## the gas-phase dissociative ionization e⁻ + SeH(NHtBu) → Se(NHtBu) + H⁺ + 2 e⁻
ωB97M-V//ωB97X-D3(BJ) results
remark: not checked against measurements
thermodynamic threshold (T = 0 K): 16.17 eV

## the gas-phase dissociative electron attachment e⁻ + Mn(CF3)(CO)5 → Mn(CO)5⁻ + CF3
B2GP-PLYP-D3(BJ)//ωB97X-D3(BJ) results
remark: not checked against measurements; the double hybrid and the other functionals disagree
thermodynamic threshold (T = 0 K): -1.73 eV

## the gas-phase ion-pair formation e⁻ + WF5(SMe) → WF5⁻ + SMe⁺ (rearranged) + e⁻
ωB97M-V//ωB97X-D3(BJ) results
remark: not checked against measurements; far from the other functionals
thermodynamic threshold (T = 0 K): 7.64 eV

## the gas-phase dissociative electron attachment e⁻ + SnF(hmds) → SnF⁻ + hmds, hmds: bis(trimethylsilyl)amido
r²SCAN-D4//ωB97X-D3(BJ) results
remark: not checked against measurements
thermodynamic threshold (T = 0 K): 2.18 eV

## the gas-phase dissociative ionization e⁻ + ScCl2(OiPr) → ScCl2 + OiPr⁺ (rearranged) + 2 e⁻
CCSD(T)//ωB97X-D3(BJ) results
remark: not checked against measurements
thermodynamic threshold (T = 0 K): 11.29 eV

## gas-phase dissociative ionization e⁻ + Sc(NMe2)2(OH) → Sc(NMe2)2⁺ + OH + 2 e⁻
ωB97M-V//ωB97X-D3(BJ) results
remark: not checked against measurements
thermodynamic threshold (T = 0 K): 10.86 eV

## gas-phase ion-pair formation e⁻ + CoCp(CO)(NCMe) → Co(CO)(NCMe)⁺ + Cp⁻ + e⁻, NCMe: acetonitrile
B2GP-PLYP-D3(BJ)//ωB97X-D3(BJ) results
remark: not checked against measurements; a ground state's spin is unsure
thermodynamic threshold (T = 0 K): 7.35 eV

## gas-phase dissociative electron attachment e⁻ + BH(iPr)2 → B(iPr)2⁻ + H
r²SCAN-D4//ωB97X-D3(BJ) results
remark: not checked against measurements
thermodynamic threshold (T = 0 K): 4.12 eV

## gas-phase ion-pair formation e⁻ + GeCl(NMe2) → GeCl⁻ + NMe2⁺ (rearranged) + e⁻
r²SCAN-D4//ωB97X-D3(BJ) results
remark: not checked against measurements
thermodynamic threshold (T = 0 K): 7.77 eV

## the gas-phase dissociative electron attachment e⁻ + SiF3(iPr-amd) → SiF3⁻ + iPr-amd, iPr-amd: N,N'-diisopropylacetamidinato
B2GP-PLYP-D3(BJ)//ωB97X-D3(BJ) results
remark: not checked against measurements
thermodynamic threshold (T = 0 K): 2.53 eV

## gas-phase ion-pair formation e⁻ + GaCl3(SMe2) → GaCl2(SMe2)⁺ + Cl⁻ + e⁻
CCSD(T)//ωB97X-D3(BJ) results
remark: not checked against measurements
thermodynamic threshold (T = 0 K): 7.36 eV

## gas-phase dissociative electron attachment e⁻ + WHEt5 → WEt5⁻ (rearranged) + H
r²SCAN-D4//ωB97X-D3(BJ) results
remark: not checked against measurements
thermodynamic threshold (T = 0 K): 1.45 eV

## gas-phase ion-pair formation e⁻ + WO2Et2 → W(O)Et2⁺ (rearranged) + O⁻ + e⁻
CCSD(T)//ωB97X-D3(BJ) results
remark: not checked against measurements
thermodynamic threshold (T = 0 K): 12.79 eV

## gas-phase dissociative ionization e⁻ + As(NH2)(NHtBu)2 → As(NH2)(NHtBu) + NHtBu⁺ (rearranged) + 2 e⁻
r²SCAN-D4//ωB97X-D3(BJ) results
remark: not checked against measurements
thermodynamic threshold (T = 0 K): 7.55 eV

## gas-phase ion-pair formation e⁻ + Sn(OEt)4 → Sn(OEt)3⁻ + OEt⁺ (rearranged) + e⁻
B2GP-PLYP-D3(BJ)//ωB97X-D3(BJ) results
remark: not checked against measurements
thermodynamic threshold (T = 0 K): 6.37 eV

## the gas-phase dissociative electron attachment e⁻ + As(NH2)(OtBu)2 → As(NH2)(OtBu)⁻ + OtBu
r²SCAN-D4//ωB97X-D3(BJ) results
remark: not checked against measurements
thermodynamic threshold (T = 0 K): 2.31 eV